{"formula": "reduced-density amorphous InGaZnO4 (ρ = 5.53 g cm⁻³)", "case": "O atom (bonded to 2 In and 1 Zn; 2.88 Å from the defect) at an O vacancy holding one H (charge -1; as H on metal; the missing O was bonded to 1 Ga and 3 Zn; nearest metals Zn at 2.0 Å, Ga at 2.2 Å, Zn at 2.5 Å, Zn at 2.5 Å and Zn at 2.7 Å)", "xc": "r2SCAN", "remark": "not checked against measurements; a learned potential made the glass; it may ionize in a larger cell; metals trap two of the electrons, and in HSE06 such forms are almost never as stable as charge +1; without the cell's charged background, about 0.2 eV higher per unit of positive charge; with the core hole its sign may differ", "initial-state O 1s core-level shift (CLS) from the mean O binding energy in the defect-free film [eV]": -0.28, "O 1s binding energy shift without final-state effects, relative to the same atom in the absence of the defect [eV]": 0.00}
{"formula": "cyclo[CH(SiH3)CHCHCHCH](ads) on NiSi(111), Ni/Si-terminated", "xc": "rev-vdW-DF2", "remark": "this method missed its lab check on binding energies", "adsorption Gibbs free energy ΔG_ads(T, p) at T = 200 °C and p = 10 Pa, harmonic approximation [eV]": -0.33, "adsorption Gibbs free energy ΔG_ads(T, p) at T = 300 °C and p = 10 Pa, harmonic approximation [eV]": -0.02, "adsorption Gibbs free energy ΔG_ads(T, p) at T = 400 °C and p = 10 Pa, harmonic approximation [eV]": 0.28}